crystal  space group  method  formation energy [eV/atom]
AgAsK2S3Se  Cm  DFT-r2SCAN  -0.67